1. bcc Sb: r²SCAN+rVV10 absorption of a small sphere in water (400 to 700 nm) 4.2 μm²/μm³, absorption of a small sphere in water (700 to 1350 nm) 1.5 μm²/μm³
2. CrUS₄ (space group P2/m, monoclinic): r²SCAN+rVV10 shifted to the HSE06 gap calculated onset above band gap 0.78 eV, onset of direct absorption at 10 per μm 2.60 eV, direct absorption at 589 nm 0.28 per μm, efficiency of an ideal solar cell 0.5 μm thick by direct absorption 12.2 %
3. SrCuSbTe₃ (space group P2₁/m, monoclinic): r²SCAN+rVV10 mean Bader basin volume (Sr) 20.5 Å³, mean Bader basin volume (Cu) 15.4 Å³, mean Bader basin volume (Sb) 24.1 Å³, mean Bader basin volume (Te) 40.9 Å³
4. Na₃DyTm₂S₆ (space group C2/m, monoclinic): HSE06 (remark: 4f levels left out) calculated band gap 3.25 eV
5. ZnGeF₆ (space group Fm-3m, cubic): r2SCAN energy above hull 28 meV/atom, cohesive energy 3.95 eV/atom, density 3.80 g/cm³
6. Ba₂Pt₃In₅ (space group Ibam, orthorhombic): r2SCAN mean Bader basin volume (Ba) 27.0 Å³, mean Bader basin volume (Pt) 29.3 Å³, mean Bader basin volume (In) 23.5 Å³
7. PuSe (space group R-3m, rhombohedral): r2SCAN mean Bader charge (Pu) 1.41 e, mean Bader charge (Se) -1.41 e
8. Pr₃Pt₂ (space group R-3, rhombohedral): r2SCAN wavelength (dip in reflectance) 410 nm, reflectance (dip in reflectance) 37 %
9. Tl₂NbBr₄F₂ (space group I4/mmm, tetragonal): r²SCAN+rVV10 shifted to the HSE06 gap refractive index at long wavelengths 2.09, electronic permittivity 4.35, refractive index at 589 nm 2.17, birefringence at long wavelengths 0.085, birefringence at 589 nm 0.111, onset of direct absorption at 1 per μm 2.72 eV
10. C₉H₇BN₁₀ (space group P-1, triclinic): r²SCAN+rVV10 electron density of states mass 9.7 m_e, effective density of conduction states at 300 K 7.6e+20 per cm³, distance to the next conduction band 0.22 eV, hole mass 14 m_e, hole density of states mass 9.9 m_e, effective density of valence states at 300 K 7.9e+20 per cm³
11. Ba₂HgAsP (space group Cmc2₁, orthorhombic): r²SCAN+rVV10 hole mass (along a) 0.20 m_e, hole mass (along b) 0.80 m_e, hole mass (along c) 1.1 m_e
12. Y₅PtSb₂ (space group Pnma, orthorhombic): r²SCAN+rVV10 calculated band gap with spin-orbit coupling 0.00 eV
13. Ba₄CaMg₅ (space group P4/mmm, tetragonal): r2SCAN volume 39.7 Å³/atom
14. RhPd₆Pt (space group P4/mmm, tetragonal): r2SCAN states at Fermi level with spin-orbit coupling 1.28 per eV per atom
15. ZrIr₂Zn (space group P4/mmm, tetragonal): r2SCAN plasma frequency 4.03 eV, rms Fermi velocity 6.65 ×10⁵ m/s, resistivity times mean free path 21.7 ×10⁻¹⁶ Ω m², lowest plasma frequency 3.82 eV, highest plasma frequency 4.43 eV, resistivity times mean free path along best axis 17.4 ×10⁻¹⁶ Ω m²
16. V₂Pt₉Al (space group P4/mmm, tetragonal): r2SCAN largest spin moment within a sphere 1.42 μB
17. MgZn2-type YbCd₂: r2SCAN mean Bader basin volume (Yb) 19.9 Å³, mean Bader basin volume (Cd) 26.3 Å³
18. Pt₉ZnAl₂ (space group P4/mmm, tetragonal): r2SCAN absorption of a small sphere in water (400 to 700 nm) 11 μm²/μm³, absorption of a small sphere in water (700 to 1350 nm) 5.0 μm²/μm³
19. Sr6PdAg2 (space group P21/c): r2SCAN plasma frequency 1.82 eV, rms Fermi velocity 2.75 ×10⁵ m/s, resistivity times mean free path 44.2 ×10⁻¹⁶ Ω m², lowest plasma frequency 1.75 eV, highest plasma frequency 1.88 eV, resistivity times mean free path along best axis 42.2 ×10⁻¹⁶ Ω m²
20. arupite (Ni₃(PO₄)₂·8H₂O): r²SCAN+U+rVV10 shifted to the HSE06 gap onset of direct absorption at 1 per μm 5.95 eV, calculated onset above band gap 0.31 eV, onset of direct absorption at 10 per μm 6.42 eV, direct absorption at 589 nm 0.00 per μm, efficiency of an ideal solar cell 0.5 μm thick by direct absorption 0.0 %
21. MgNiIr (space group Imma): r2SCAN volume 14.4 Å³/atom
22. LiBaRu₂O₈ (space group C2/m, monoclinic): r2SCAN magnetic moment 0.25 μB/atom
23. SrAg₄Ga₂ (space group P4₂/mnm, tetragonal): r2SCAN electrons per atom (filled shells, Ag 4d) 9.8, band centre from the Fermi level (filled shells, Ag 4d) -5.07 eV, electrons per atom (filled shells, Ga 4s) 1.5, band centre from the Fermi level (filled shells, Ga 4s) -6.46 eV, electrons per atom (filled shells, Ga 4p) 2.7, band centre from the Fermi level (filled shells, Ga 4p) -2.51 eV
24. Na₂TcF₇ (space group C2/c, monoclinic): r2SCAN calculated band gap 2.30 eV